Computed values

P_In defect near the interface between Al2O3 and In-terminated InP(001), depth 0.4 Å into InP from interface 1 (top cation-terminated InP(001)/Al2O3 interface), bonded to 3 O and 2 P; HISS (remark: one site in one model; includes a wider rearrangement of the stack; a charge may be bound only by the small cell; the same calculation in HSE06 missed its lab check); effective correlation energy U (charge +1): -1.35 eV
W replacing Hf near the interface of amorphous HfO2 on a single WS2 layer, 7-coordinated site (all O) in amorphous HfO2, 2.2 Å away from interface 1; HISS (remark: one site in one model; the defect moves or rebonds away from this site; the same calculation in HSE06 missed its lab check); effective correlation energy U (charge -1): 1.17 eV
Ga vacancy near the Al2O3/In0.5Ga0.5As(001) (As-terminated) interface, 8.3 Å from interface 1 toward the In0.5Ga0.5As bulk, top As-terminated (001) In0.5Ga0.5As/Al2O3 boundary, bonds to 4 As; DFT-HSE06 (remark: one site in one model; the defect moves or rebonds away from this site; not converged with the cell's size; a broken-symmetry spin state; this method missed its lab check); effective correlation energy U (charge 0): -0.13 eV; effective correlation energy U (charge -1): -0.60 eV
a Ga vacancy near the interface of pseudomorphic Al0.5Ga0.5N on GaN(0001), 6.2 Å into the GaN from interface 1, the Ga face, (0001), of GaN against Al0.5Ga0.5N, at a site bonded to 4 N; DFT-r2SCAN (remark: one site in one model; a broken-symmetry spin state; the same calculation in HSE06 missed its lab check); effective correlation energy U (charge 0): 0.89 eV
Ga vacancy near the SiO2 interface on both polar faces of GaN, 5.9 Å into GaN from interface 1, Ga-polarity (0001) face of GaN touching SiO2, 4 bonds to N; DFT-r2SCAN (remark: one site in one model; a broken-symmetry spin state; the same calculation in HSE06 missed its lab check); effective correlation energy U (charge 0): 0.80 eV
N on O's site near the interface of Al2O3 on GaN(0001), 1.1 Å into the amorphous Al2O3 from interface 2, the N face, (000-1), of GaN against Al2O3, at a site bonded to 3 Al; TASK (remark: one site in one model; the same calculation in HSE06 missed its lab check); effective correlation energy U (charge 0): 1.51 eV
H_i near the a-Y2O3/a-SiO2 interface, d = 3.7 Å from interface 1 into a-Y2O3, bonding: 1 O (q = +1), 3 Y (q = -1); TASK (remark: one site in one model; includes a wider rearrangement of the stack; the H stays a proton, with its electrons on the stack's own atoms; its depth differs with its charge; the same calculation in HSE06 missed its lab check); effective correlation energy U (charge 0): -3.20 eV
C vacancy near the SiO2/4H-SiC(1-100) interface, 4-fold Si-coordinated site in 4H-SiC, 1.2 Å away from interface 2; DFT-HSE06 (remark: one site in one model; this method missed its lab check); effective correlation energy U (charge 0): 1.66 eV
Hf on In's site near the interface of amorphous HfO2 on amorphous In2O3, 3.0 Å into the amorphous In2O3 from interface 1, at a site bonded to 6 O; DFT-HSE06 (remark: one site in one model; includes a wider rearrangement of the stack; involves a charge at which the stack's own anions bond to each other; not converged with the cell's size); effective correlation energy U (charge +2): -1.12 eV
an O vacancy near the interface of amorphous La2O3 on amorphous HfO2, 4.5 Å into the amorphous La2O3 from interface 2, at a site bonded to 4 La; TASK (remark: one site in one model; not converged with the cell's size; a lower structure may be missing; the same calculation in HSE06 missed its lab check); effective correlation energy U (charge +1): 1.33 eV
Si vacancy near the Si4O5N2/Si(001) interface, Δz = 0.6 Å into Si from interface 2, bonded to 2 O, 2 Si; HISS (remark: one site in one model; includes a wider rearrangement of the stack; the carrier is trapped on other atoms nearby; its rebonding leaves an atom further out short of a bond; the same calculation in HSE06 missed its lab check); effective correlation energy U (charge +1): -0.15 eV
interstitial O near the interface of amorphous HfO2 on amorphous SiO2, 6.0 Å into the amorphous HfO2 from interface 1, bonded to 2 O at charge +2, bonded to 3 Hf at charge -2; TASK (remark: one site in one model; the same calculation in HSE06 missed its lab check); effective correlation energy U (charge +1): 0.06 eV
H at an interstitial site near the interface between (001)-oriented bixbyite In2O3 and an amorphous Al2O3 overlayer, 2.6 Å into the bixbyite In2O3 from interface 2, bonded to 1 O at charge +1, bonded to 1 Al + 1 In at charge -1; TASK (remark: one site in one model; not converged with the cell's size; its depth differs with its charge; the same calculation in HSE06 missed its lab check); effective correlation energy U (charge 0): -4.36 eV
Si vacancy near the interface between SiO2 and relaxed Si0.5Ge0.5(001), 1.8 Å into the Si0.5Ge0.5 from interface 2, at a site bonded to 1 Ge + 1 O + 2 Si; HISS (remark: one site in one model; not converged with the cell's size; the same calculation in HSE06 missed its lab check); effective correlation energy U (charge -1): 0.62 eV
a Ge vacancy near the interface of GeO2 on Ge(001), 2.1 Å into the Ge from interface 1, at a site bonded to 4 Ge; TASK (remark: one site in one model; the defect moves or rebonds away from this site; includes a wider rearrangement of the stack; its rebonding leaves an atom further out short of a bond; not converged with the cell's size; the same calculation in HSE06 missed its lab check); effective correlation energy U (charge -3): -0.50 eV
Al-vacancy defect near the interface between Al2O3 and Al0.25Ga0.75N(0001), 4.1 Å into Al0.25Ga0.75N from interface 2, N-polarity (000-1) face of Al0.25Ga0.75N touching Al2O3, 4 bonds to N; DFT-r2SCAN (remark: one site in one model; the same calculation in HSE06 missed its lab check); effective correlation energy U (charge -1): 0.48 eV; effective correlation energy U (charge -2): 0.43 eV
an O vacancy near the interface of HfO2 on Ge(001), 0.4 Å into the amorphous HfO2 from interface 1, the upper (001) face of Ge against HfO2, at a site bonded to 2 Ge + 1 Hf; TASK (remark: one site in one model; includes a wider rearrangement of the stack; the carrier is trapped on other atoms nearby; the same calculation in HSE06 missed its lab check); effective correlation energy U (charge 0): 1.61 eV
interstitial H near the interface of SiO2 on Ge(001), 7.2 Å into the Ge from interface 2, bonded to 2 Ge at charge +1, bonded to 1 Ge at charge -1; TASK (remark: one site in one model; the same calculation in HSE06 missed its lab check); effective correlation energy U (charge 0): -0.01 eV
S replacing O near the interface of amorphous HfO2 on a single MoS2 layer, 3-coordinated site (all Hf) in amorphous HfO2, 1.4 Å away from interface 2; TASK (remark: one site in one model; includes a wider rearrangement of the stack; not converged with the cell's size; an unsure charge correction; its depth differs with its charge; the same calculation in HSE06 missed its lab check); effective correlation energy U (charge +5): -0.95 eV
O_i near the a-Al2O3/a-SiO2 interface, d = 5.5 Å from interface 2 into a-Al2O3, bonding: 1 O (q = +2), 2 Al (q = -2); DFT-r2SCAN (remark: one site in one model; includes a wider rearrangement of the stack; the defect moves or rebonds away from this site; not converged with the cell's size; its depth differs with its charge; the same calculation in HSE06 missed its lab check); effective correlation energy U (charge 0): 1.19 eV; effective correlation energy U (charge -1): -0.82 eV